Calculated properties

PBE0-D3(BJ)//ωB97X-D3(BJ) run on NiCl2⁻ formation through loss of neutral AsH3 in DEA to gaseous NiCl2(AsH3) (remark: not checked against measurements) finished: thermodynamic threshold energy at 0 K = -2.14 eV
rev-vdW-DF2 run on CCN(ads) → CN(ads) + C(ads) on Si-terminated Mo3Si(110) (remark: not checked against measurements) finished: surface reaction energy ΔE, each adsorbate in its own cell = 0.94 eV
rev-vdW-DF2//r2SCAN+rVV10 run on a-Al2O3 slab with 7.2 surface OH per nm², reaction O-H* + MoO2Cl2 → O-MoO2Cl* + HCl at a full inhibitor layer of butyltrihydroxysilane (bound by Si(nBu)(OH)3 + OH* → SiC4H11O3* + H2O; 3.6 per nm²), in-plane cell area 1.11 nm² (remark: not checked against measurements; from a constrained structure, not a true saddle; one patch of a glass that a learned potential made; the slab has a lower form) finished: ΔETS (vs. separated reactants) = 0.63 eV, ΔE‡ (from the adsorbed state) = 1.06 eV
transition-state theory on ωB97M-V//r2SCAN+rVV10 run on amorphous Si2N2O with 1.7 NH2, 3.4 OH and 3.4 NH per nm², reaction Ru(tmm)(CO)3 → Ru(tmm)(CO)2* + CO (Ru(tmm)(CO)3 = tricarbonyl(trimethylenemethane)ruthenium) at a full inhibitor layer of (dimethylamino)trimethylsilane (bound by SiMe3(NMe2) + H* → SiC3H9* + C2H7N; 2.5 per nm²), 1.18 nm² cell, gas at 10 Pa (remark: not checked against measurements; a spectator ligand has slipped on or left its metal; its edge-sharing tetrahedra may be unusually reactive; one patch of a glass that a learned potential made; the slab has a lower form; with estimated vibrations) finished: Arrhenius-form activation energy for release of the gaseous product from the surface at 250 °C = 0.11 eV, log10(k_des/s⁻¹) of the gaseous product at 250 °C = 12.3
PBEsol on rescaled r2SCAN geometries run on Al3Sc [Pm-3m], free-standing 0.61 nm thick (100) film, 3 atomic layers, Al-terminated on both sides, ordered H adlayer of 6 atoms/nm² on the top surface finished: DOS at EF per conductor atom = 0.517 states/(eV atom)
RPBE on rescaled rev-vdW-DF2 geometries run on one Pd atom filling a single Mo vacancy 3.1 Å beneath the Si-terminated (112) facet of tetragonal-phase MoSi2 (remark: the same calculation in rev-vdW-DF2 missed its lab check on pure metals) finished: reaction energy ΔE for host + Pd(s) → Pd-substituted host + Mo(s) = 1.19 eV, segregation energy relative to the equivalent site 5.0 Å below the surface (negative if this site is favored) = -0.50 eV
optB88-vdW//rev-vdW-DF2 run on the reaction CoCl2(g) + CH3OH(g) → Co(s) + HCHO(g) + 2 HCl(g) (remark: this method missed its lab check, putting depositions too far uphill) finished: electronic energy change of the reaction, ΔE = -0.17 eV, thermodynamic driving force as ΔG of reaction at 200 °C, each gas at 1 bar = -0.86 eV, thermodynamic driving force as ΔG of reaction at 300 °C, each gas at 1 bar = -0.95 eV, thermodynamic driving force as ΔG of reaction at 400 °C, each gas at 1 bar = -1.04 eV
r2SCAN+rVV10 on rescaled r2SCAN geometries run on ZrN [Fm-3m], Cl trapped at a vacancy of N, chlorine with 6 Zr and 12 N in its coordination shell (remark: not checked against measurements; the small cell strains the interstitial, raising its energy) finished: binding energy of interstitial chlorine to the vacancy excluding ZPE (positive for attraction) = 5.63 eV, energy released when the vacancy captures an interstitial Cl atom (positive if exothermic, with r²SCAN zero-point correction) = 5.63 eV
HISS run on diamond cubic Si [Fd-3m], Sb on Si's site next to interstitial N, net spin 1 μB at charge +1 and 0 μB at charge 0 (remark: other motions may carry the capture; such barriers missed their lab check, and real ones can be far lower) finished: Eb (Marcus), electron capture, q = +1 = 0.04 eV
PBE0-D3(BJ)//ωB97X-D3(BJ) run on gas-phase dissociative electron attachment e⁻ + AsH2(OSiMe3) → AsH2 + OSiMe3⁻ (remark: not checked against measurements) finished: thermodynamic threshold energy at 0 K = 0.56 eV
ωB97X-D3(BJ) run on gaseous SiCl2(OH)2⁻, doublet, anion of: dichlorodihydroxysilane finished: integrated spin density per hydroxyl ligand (Hirshfeld partitioning) = 0.05
rev-vdW-DF2//r2SCAN+rVV10 run on clean Cu(111), reaction [C4H9O3P]H* + RuO4 → [C4H9O3P]RuO3(OH)* at a full inhibitor layer of butylphosphonic acid (bound by BuPO3H2 → PC4H10O3* + ½ H2; 5.4 per nm²), less one molecule per cell,, in-plane cell area 1.48 nm² (remark: not checked against measurements; the reference layer relaxed to a lower form) finished: ΔE, separated reactants → adsorbed products = -1.02 eV
r2SCAN+rVV10//rev-vdW-DF2 run on Al(CH3CH(CH2)CH3)2(N(CH3)2) adsorbed on Al-terminated γ-TiAl(110) (remark: the same calculation in rev-vdW-DF2 missed its lab check; the slab's lower magnetic state isn't used) finished: adsorption energy E_ads (negative = bound) = -1.99 eV, ΔEf [Al(s), CH4(g), NH3(g), H2(g) reference] = 5.64 eV
HSE run on bromellite (BeO), substitutional In impurity at the Be site (InBe), defect charge of +1 (remark: from a small supercell, whose images affect the defect strongly) finished: distance between In and its 3 nearest O neighbours = 1.95 Å, In–O bond-stretching force constant (3 nearest O neighbours) = 20.1 eV/Å², 4th shortest In–O interatomic distance = 1.96 Å, bond-stretching force constant k between In and its 4th closest O atom = 18.3 eV/Å²
r²SCAN run on amorphous In-Ga-Zn oxide (In:Ga:Zn = 10:1:1), O atom (bonded to 4 In; 3.82 Å from the defect) at an O vacancy holding one H (charge +1; as H on metal; the missing O was bonded to 3 In; nearest metals In at 2.1 Å, In at 2.2 Å, In at 2.3 Å, In at 3.5 Å and In at 3.8 Å) (remark: such values missed their lab check; a learned potential made the glass) finished: ¹⁷O quadrupole coupling C_Q (eQV_zz/h) = 1.58 MHz, ηQ = 0.64
B3LYP-D4/C-PCM run on transition state 1 in the aqueous-phase Si–O scission of the SiO2 model cluster Si(OSiH3)2(OH)-OSiH3 by H3PO4, 3 further explicit waters, etchant at 1 mol/L, associative path; at this point: Si-O forms and 2 H transfers finished: Si–O distance to the leaving group = 1.813 Å, imag. freq. (abs. value) = 525 cm⁻¹, Si-O distance (forming bond) = 1.885 Å, angle between the forming bond and the leaving-group bond = 177 deg